{"formula": "hydroxylated m-HfO2(-111) (2.3 terminal OH nm⁻², 2.3 bridging OH nm⁻²)", "case": "reaction O-H* + NbF5 → O-NbF4* + HF (first ligand exchange), in-plane supercell area of 1.31 nm²", "xc": "transition-state theory on r2SCAN+rVV10", "remark": "this method missed its lab check on barriers; other bonds change too; the products lie above the transition state", "log10 of the rate constant (s⁻¹) for reaction from the adsorbed state at 100 °C": -1.1, "log10 of the rate constant (s⁻¹) for reaction from the adsorbed state at 200 °C": 1.9, "log10 of the rate constant (s⁻¹) for reaction from the adsorbed state at 300 °C": 3.8, "log10 of the rate constant (s⁻¹) for reaction from the adsorbed state at 400 °C": 5.1}
{"formula": "H/Ge(001)-(2×1), H-covered everywhere but the reaction site", "case": "reaction Ga(C2H5)2* → GaH(C2H5)* + C2H4(g) (β-hydride elimination; the group's β H atom goes to the Ga atom that bore the alkyl) at the two atoms of one dimer (Ge-Ga(C2H5)2 and Ge-H), A = 2.56 nm² per surface cell", "xc": "transition-state theory on ωB97M-V//r2SCAN+rVV10", "remark": "not checked against measurements", "log10 of the rate constant in s⁻¹ at 300 °C": 0.1, "log10 of the rate constant in s⁻¹ at 400 °C": 2.0, "log10 of the rate constant in s⁻¹ at 500 °C": 3.4}